First-principles data

PBEsol on r2SCAN geometries run on an extra Y atom in amorphous Ni55W45, relaxed from the largest voids, mean over sites (remark: not checked against measurements; a learned potential made the glass) finished: solution energy relative to bulk Y = 0.70 eV
RPBE on r2SCAN geometries run on HfB2 in P6/mmm, interstitial Na (remark: not checked against measurements; may not be converged with the cell's size) finished: solution energy of Na relative to bulk Na = 12.68 eV
optB86b-vdW on r2SCAN geometries run on B2 Ti1 in No. 191, In_i (remark: not checked against measurements; may not be converged with the cell's size; it pushes an atom of B off its site) finished: solution energy of In relative to bulk In = 13.34 eV
HSE06 on r2SCAN geometries run on ruthenium interstitial in amorphous GeSe, charge state 0, ground-state site in each structural model, averaged over models (remark: not checked against measurements; a learned potential made the glass) finished: solution energy referenced to the isolated Ru atom = -6.17 eV
r2SCAN meta-GGA run on bismuth interstitial in amorphous Ta75Si25, inserted into the largest voids, then relaxed, average over sites (remark: not checked against measurements; a learned potential made the glass) finished: solution energy relative to bulk Bi = 2.91 eV
r2SCAN meta-GGA run on Al1 C1 V2 in No. 194, B bound to the Al vacancy, B coordinated by 6 V and 6 Al, vacancy formation energy included, B from B2H6 releasing H2, removed Al referenced to elemental Al (remark: not checked against measurements) finished: energy of solution ΔE_sol (ZPE not included) = 2.36 eV, E_sol (with ZPE) = 1.95 eV
RPBE on r2SCAN geometries run on Mo3 Si1 in No. 223, Sn_i (remark: not checked against measurements; it pushes an atom of Si off its site) finished: solution energy of Sn relative to bulk Sn = 7.13 eV
PBEsol on r2SCAN geometries run on Al1 Os1 in No. 221, Ga_Os, element-rich limits at μ_i = μ_i(pure element) or where a vacancy formation energy reaches zero, other compounds neglected (remark: not checked against measurements) finished: solution energy of Ga under Os-rich conditions, relative to bulk Ga = 0.36 eV, solution energy of Ga under Al-rich conditions, relative to bulk Ga = -0.35 eV
r2SCAN meta-GGA run on Ru1 Ti1 in No. 221, C_i, lowest-energy site, C coordinated by 2 Ru and 4 Ti, C referenced to diamond (remark: not checked against measurements) finished: energy of solution ΔE_sol (ZPE not included) = 1.46 eV
r2SCAN meta-GGA run on Ni3 Si1 in No. 221, Au_Ni, element-rich limits at μ_i = μ_i(pure element) or where a vacancy formation energy reaches zero, other compounds neglected (remark: not checked against measurements) finished: solution energy of Au under Ni-rich conditions, relative to bulk Au = 1.52 eV, solution energy of Au under Si-rich conditions, relative to bulk Au = 0.94 eV
HSE06 on r2SCAN geometries run on an extra Ti atom in fluorosilicate glass (SiOF) with 7% F, charge +2, Fermi level at mid-gap, mean over cells' lowest sites (remark: not checked against measurements; the glass is a bond-switching model) finished: solution energy referenced to the isolated Ti atom = -3.68 eV
r2SCAN meta-GGA run on N5 Ta4 in No. 87, Sb_Ta, element-rich limits at μ_i = μ_i(pure element) or where a vacancy formation energy reaches zero, other compounds neglected (remark: not checked against measurements) finished: solution energy of Sb under Ta-rich conditions, relative to bulk Sb = 6.74 eV, solution energy of Sb under N-rich conditions, relative to bulk Sb = 4.78 eV
optB86b-vdW on r2SCAN geometries run on Al2 Au1 in No. 225, Os_Al (remark: not checked against measurements) finished: heat of solution of osmium (references: bulk Os and bulk Al) = 3.01 eV
RPBE on r2SCAN geometries run on N3 Nb4 in No. 139, Cd_Nb, lowest-energy inequivalent site, rich limits bounded by the elemental phases or spontaneous vacancy formation, competing compounds not considered (remark: not checked against measurements) finished: solution energy of Cd under Nb-rich conditions, relative to bulk Cd = 3.25 eV, solution energy of Cd under N-rich conditions, relative to bulk Cd = 1.88 eV
r2SCAN meta-GGA run on IrAl in Pm-3m, Au on Ir's site (remark: not checked against measurements; the ideal crystal is unstable in this method) finished: heat of solution of gold (references: bulk Au and bulk Ir) = 2.36 eV
r2SCAN meta-GGA run on rhodium interstitial in amorphous Hf2Si2O5N2, q = -1, midgap Fermi level, mean over the most stable site in each supercell (remark: not checked against measurements; a learned potential made the glass) finished: solution energy relative to bulk Rh = 2.25 eV, solution energy referenced to the isolated Rh atom = -3.15 eV
RPBE on r2SCAN geometries run on N1 Ta1 in No. 187, Li_Ta (remark: not checked against measurements; a structure wasn't relaxed in its final electronic state) finished: heat of solution of lithium (references: bulk Li and bulk Ta) = 1.92 eV
RPBE on r2SCAN geometries run on Rh1 Si1 in No. 62, Re_Rh (remark: not checked against measurements) finished: heat of solution of rhenium (references: bulk Re and bulk Rh) = 1.58 eV
optB86b-vdW on r2SCAN geometries run on Si2 Zr1 in No. 63, Zn_Zr, element-rich limits at μ_i = μ_i(pure element) or where a vacancy formation energy reaches zero, other compounds neglected (remark: not checked against measurements) finished: solution energy of Zn under Zr-rich conditions, relative to bulk Zn = 4.09 eV, solution energy of Zn under Si-rich conditions, relative to bulk Zn = 2.08 eV
PBEsol on r2SCAN geometries run on TaC in Fm-3m, Fe on Ta's site (remark: not checked against measurements) finished: heat of solution of iron (references: bulk Fe and bulk Ta) = 3.15 eV
HSE06 on r2SCAN geometries run on nickel interstitial in amorphous Zr2Al2O7, q = +2, midgap Fermi level, mean over the most stable site in each supercell (remark: not checked against measurements; a learned potential made the glass) finished: solution energy referenced to the isolated Ni atom = -3.63 eV
r2SCAN+rVV10 on r2SCAN geometries run on an extra Mg atom in amorphous WO3, charge +2, Fermi level at mid-gap, mean over cells' lowest sites (remark: not checked against measurements; a learned potential made the glass) finished: solution energy relative to bulk Mg = -6.77 eV, solution energy referenced to the isolated Mg atom = -8.58 eV
r2SCAN+rVV10 run on hydrogenated amorphous silicon, with 10% H (modelled as H12Si108), one Kr atom, at one cell's lowest site, centred 2.48 Å from the nearest atom of the undisturbed glass, closest contact Kr to H 2.69 Å (remark: not checked against measurements; a learned potential made the glass) finished: solution energy E_sol (gas-phase reference, negative = bound) = -0.11 eV, vibrational zero-point contribution to the solution energy E_sol = 0.01 eV
r2SCAN meta-GGA run on Ta in No. 229, S_i, ground-state site, S–Ta coordination number 6, sulfur uptake from H2S with H2 evolution (remark: not checked against measurements) finished: energy of solution ΔE_sol (ZPE not included) = -0.22 eV, E_sol (with ZPE) = -0.28 eV